Computed values

Formula & Symmetry & Method & ⟨d⟩ from the W site to its 14 NNs [angstrom] \\
\hline
ordered W$_{0.8}$Mo$_{0.2}$ & C2/m, monoclinic & r²SCAN & 2.923 \\